Computed values

r2SCAN run on cubic BN, Na interstitial migration, path: the lowest for long-range travel, charge +1 (remark: not checked against measurements) finished: minimum eigenvalue of ΔPij = Pij(saddle) − ⟨Pij(ground state)⟩, averaged over orientations, P being the elastic dipole tensor (positive for expansion) = -20.8 eV, middle eigenvalue of ΔP = P_saddle − ⟨P_ground state⟩, with ⟨ ⟩ the average over orientations (positive for lattice expansion) = 23.3 eV, largest eigenvalue of ΔPij = Pij(saddle) − ⟨Pij(ground state)⟩ averaged over orientations (positive for lattice expansion) = 23.3 eV
DLPNO-CCSD(T)/CBS//B3LYP-D4 plus ωB97M-V/SMD solvation run on aqueous cleavage of the Si-Si bond of SiH3-SiH3 (a cluster model of silicon) by HF2⁻ with NH4⁺, extra explicit H2O: 3, etchant: 1 M and preassociated, path: direct, adduct-free, not the lowest found (remark: this method missed its lab check) finished: activation free energy at 25 °C (largest rise from the reactants or any earlier minimum) = 111.9 kJ mol⁻¹
PBEsol on r2SCAN geometries run on Al3Ti (I4/mmm, no. 139), Co in solid solution, element-rich limits at μi = μi(pure element) or where a vacancy formation energy reaches zero, other compounds neglected (remark: the same calculation in r2SCAN missed its lab check; this route is in doubt) finished: Ti-rich equilibrium activation enthalpy of diffusion via V_Al, with its most stable site as the zero of energy = 2.95 eV, activation energy for Al-vacancy-mediated diffusion at equilibrium under Al-rich conditions, referenced to the most stable site = 4.64 eV
RPBE//rev-vdW-DF2 run on the reaction CH3NCO* → CH3N* + CO* on Ru(10-11) (remark: not checked against measurements) finished: reaction energy for separately adsorbed reactants and products = -1.29 eV